Q: What does Meep, on r2SCAN+rVV10 give for RhTh3Te2 (P4/mmm, no. 123)?
A: The wire-grid extinction ratio at 365 nm is 33.2 dB and the wire-grid transmittance at 365 nm is 64 %.

Task: estimate the r²SCAN result for Fe3Co4Si (I4/mmm, no. 139).
Answer: width of the hyperbolic range of photon energy 0.00 eV, chroma C* 2, lightness L* 78, redness a* 1, yellowness b* 1 and least plasma energy over polarisations 5.76 eV

Q: What does vdW-DF-cx give for Ga2SeS (P3m1)?
A: The density is 3.89 g/cm³ and the energy above competing phases is 187 meV/atom.

Q: What does r2SCAN+rVV10 give for calcium acid pyrophosphate (CaH2P2O7) (C2/c, no. 15)?
A: The formation energy is -2.36 eV per atom.

Task: estimate the r2SCAN+rVV10 result for SrMg2P2 (P-3m1, no. 164).
Answer: bulk modulus 60 GPa

Q: What does r²SCAN give for olivine-type calcium orthogermanate?
A: The magnetic moment is 0.00 μB per atom.

Q: What does r2SCAN+rVV10 give for defect chalcopyrite CdAl2Te4 (I-4, no. 82)?
A: The shear modulus is 18 GPa and the Young's modulus is 46 GPa.

Task: estimate the HSEsol result for Rb2CdSnS4 (I-42m, no. 121).
Answer: magnetic moment 0.00 μB per atom

Q: What does r²SCAN give for V6Ni16Si7 (Fm-3m)?
A: The bulk modulus is 202 GPa.

Task: estimate the HSE result for Mg2Zr5O12 (P-1, no. 2).
Answer: computed band gap 5.70 eV

Q: What does r2SCAN, with independent particles give for Mg3Pd4Au (Cmmm, no. 65)?
A: The film's extinction coefficient k at 193 nm is 1.33, the film's refractive index n at 193 nm is 1.19 and the thickness for an optical density of 3 at 193 nm is 84 nm.

Task: estimate the r2SCAN, harmonic result for Ca2Pt8Si (Amm2, no. 38).
Answer: top of the phonon spectrum by r2SCAN 485 cm⁻¹, lowest phonon among the waves that double the cell (negative if imaginary) by r2SCAN 10 cm⁻¹, ratio of the lowest phonon gap's upper edge to its lower (1 if there is no gap) by r2SCAN 1.1, root-mean-square displacement of Pt along one axis at 0 K by r2SCAN 0.03131 Å, mean force constant of Pt by r2SCAN 187 N/m and root-mean-square displacement of Pt along one axis at 298 K by r2SCAN 0.08 Å

Task: estimate the r²SCAN result for Sm6NpO12 (R-3).
Answer: free path beyond which half of the heat is carried at 300 K by the Boltzmann equation in r2SCAN 48.1 nm, share of the heat-carrying phonons' scattering that is by four-phonon collisions at 300 K by the Boltzmann equation in r2SCAN 8.1 % and share of the lattice thermal conductivity in r2SCAN at 300 K that is left in grains of 50 nm 54.6 %

Task: estimate the r2SCAN+rVV10 result for the (001) Y5AuTe4 surface (I4/m, no. 87).
Answer: surface energy 0.70 J/m²

Task: estimate the r²SCAN result for Tb10In3Bi3 (P-62m, no. 189).
Answer: width of the hyperbolic range of photon energy 0.00 eV, chroma C* 2, lightness L* 74, redness a* 0.00, yellowness b* 2 and least plasma energy over polarisations 1.33 eV

Task: estimate the r2SCAN+U result for CrTiO4(SO4) (P3).
Answer: formation energy -1.98 eV per atom

Task: estimate the r2SCAN+U with the gap of HSE06, with independent particles result for CuMg7O8 (P4/mmm, no. 123).
Answer: film's extinction coefficient k at 193 nm 0.06 and film's refractive index n at 193 nm 1.84

Q: What does r2SCAN+rVV10 give for AgIn3Sb2Te2 (P-4m2, no. 115)?
A: The density is 5.79 g/cm³, the energy above competing phases is 12 meV/atom and the cohesive energy is 2.97 eV/atom.

Task: estimate the HSE result for Mg2CdSe3 (Cc, no. 9).
Answer: computed band gap 2.83 eV

Q: What does GGA-PBEsol give for the (103) surface of Pd3Pt2 (I4/mmm)?
A: The surface energy is 1.94 J/m².

Q: What does r²SCAN give for YGa3 (Pm-3m, no. 221)?
A: The bulk modulus is 73 GPa.

Q: What does r2SCAN+rVV10 give for Pr2CF2 (P-3m1) (remark: 4f moments left out)?
A: The magnetic moment is 0.00 μB per atom.

Task: estimate the r²SCAN result for Ta8B11 (Imm2).
Answer: shear modulus 230 GPa and Young's modulus 551 GPa

Task: estimate the r2SCANh result for calcium pyroniobate (Ca2Nb2O7) (P2_1, no. 4).
Answer: computed band gap 4.46 eV
Experimentally, Ca2Nb2O7 (phase not stated) has a band gap of 4.3 eV (powder).